{"compound": "reaction dmap* → CH3CHCH2N(CH3)CH3* + O* on Al-terminated θ-CuAl2(001)", "system": "dmap: 1-dimethylamino-2-propoxide", "method": "RPBE//rev-vdW-DF2", "remark": "a structure isn't fully relaxed", "intrinsic activation energy of the surface step, from the adsorbed reactant [eV]": 1.02}
{"compound": "c-boron nitride", "system": "chromium interstitial (Cr_i), in the growth that favours it most, with chemical potentials relative to the elements of 0 eV for Cr", "method": "r2SCAN with HSE06 band edges", "remark": "a lower state may be missing; not checked against measurements", "ΔE_f(q = +1) with the Fermi energy at the VBM [eV]": 10.44, "ΔE_f(q = 0) with the Fermi energy at the VBM [eV]": 13.48, "ΔE_f(q = -1) with the Fermi energy at the VBM [eV]": 19.46, "ΔE_f(q = -2) with the Fermi energy at the VBM [eV]": 25.08, "E_form (E_F at midgap) [eV]": 13.33}
{"compound": "gas-phase protolysis MoH2Cp2 + HCOOH → MoH2(HCOO)Cp + CpH", "method": "ωB97M-V//ωB97X-D3(BJ)", "remark": "this method missed its lab check on activation energies", "ΔH‡ (298 K, singlet path, vs. separated reactants) [kJ mol⁻¹]": 143.8}
{"compound": "H interstitial near the o-Hf0.5Zr0.5O2(100)/a-Al2O3 interface", "system": "2.5 Å into the amorphous Al2O3 from interface 2, bonded to 1 O at charge +1, bonded to 2 Al at charge -1", "method": "HISS", "remark": "one site in one model; one charge is only metastable; the same calculation in HSE06 missed its lab check", "defect charge transition energy (+1/0) above the valence band edge of orthorhombic Hf0.5Zr0.5O2 [eV]": 6.79}
{"compound": "amorphous form of InGaZnO4", "system": "In atom (bonded to 5 O; 3.22 Å from the defect) at an O vacancy holding two H (charge 0; as two H on metals; the missing O was bonded to 1 Ga and 3 Zn; nearest metals Zn at 1.7 Å, Zn at 1.9 Å, Zn at 2.5 Å, Ga at 3.1 Å and In at 3.4 Å)", "method": "DFT-r2SCAN", "remark": "such values missed their lab check, which had only other elements; a learned potential made the glass", "¹¹⁵In C_Q [MHz]": -188, "EFG asymmetry parameter η": 0.75}
{"compound": "bare p(2×2) buckled-dimer (100) surface of silicon modified by adding 6.8 bromine atoms per square nanometer", "system": "recoil ejection of Br from the surface, kick along the outward normal to the Br atom, which has 1 Br-Si bond to the surface and is outermost, 1.18 nm² cell at 0 K", "method": "HSE06 on r2SCAN geometries", "remark": "the same calculation in r2SCAN missed its lab check on differences between elements' cohesive energies", "energy to remove a neutral Br atom to infinity without relaxation [eV]": 3.45}
{"compound": "elementary step SiH3OC(CH3)(CHC(CH3)(O))* → SiH2OC(CH3)(CHC(CH3)(O))* + H* over the Mo(321) slab", "method": "harmonic transition-state theory on RPBE//rev-vdW-DF2", "remark": "a lower, chelated state may have been missed; it probably has a faster way to split", "log10 of the forward rate coefficient in s⁻¹ at 200 °C": 6.0, "log10 of the forward rate coefficient in s⁻¹ at 300 °C": 7.2, "log10 of the forward rate coefficient in s⁻¹ at 400 °C": 8.1}
{"compound": "t-Hf0.5Zr0.5O2 (112) slab in vacuum (P42/nmc, 8 cation layers)", "system": "indexed on a 3.6 × 3.6 × 5.2 Å cell, Hf and Zr in alternate planes, at +1.5% biaxial strain, bare", "method": "LDA on r2SCAN+rVV10 geometries", "remark": "not checked against measurements", "energy of the equally strained parent crystal relative to the unstrained bulk monoclinic (P21/c) phase [meV per cation]": 113.6}
{"compound": "rhombohedral LaAlO3", "space_group": "R-3c", "system": "Mg on Al's site next to N on O's site, charge +3, C1 symmetry, local vibrational mode: the 2nd highest of 2 found about its light atoms, mainly a stretch of O-N", "method": "PBEsol at r2SCAN's lattice", "remark": "its lab check passed, but had no case like this; the defect has a further local mode, which wasn't calculated", "harmonic wavenumber ν̃ [cm⁻¹]": 971}
{"compound": "clean silicon (001) surface with a 2×1 reconstruction", "system": "reaction Ga (second layer) + Si (top layer) → Ga (top layer) + Si (second layer) (direct exchange between the top two layers; the two bonded atoms swap places directly, with no adatom or vacancy to help), 2.36 nm² cell", "method": "transition-state theory on HSE06-D3(BJ)//r2SCAN+rVV10", "remark": "not checked against measurements; a bare dimer is flat rather than buckled in some state; its electronic state is in doubt", "log10 k (k in s⁻¹) at 400 °C": 2.9, "log10 k (k in s⁻¹) at 600 °C": 5.3, "log10 k (k in s⁻¹) at 800 °C": 6.8, "log10 k (k in s⁻¹) at 1000 °C": 7.9}
{"compound": "clean (100) surface of TiN", "system": "surface Ti atom (bonded to 5 N, and to F of the adsorbate; 0.1 Å above the adsorbate-free surface's top heavy atom; one of 3 alike) beside reacted NF3 (split into N (on N and Ti) and 3 × F (on Ti)), coverage 0.86 per nm²", "method": "r2SCAN on r2SCAN+rVV10 geometries", "remark": "other products may be lower", "Q_Bader of Ti (ground state) [e]": 2.06, "net Bader charge of the core-ionized titanium atom, core-hole charge included [e]": 1.70, "difference between the highest and lowest initial-state Ti 2p3/2 shifts of like atoms [eV]": 0.05}
{"compound": "[Pd(OH)(H2O)3]+ (solvent: water)", "system": "square planar, singlet", "method": "B3LYP-D4/C-PCM with no outer waters", "O-H bond distance (most positive H) [angstrom]": 0.975, "vibrational zero-point energy [kJ mol⁻¹]": 235.4, "coordination number of palladium": 4}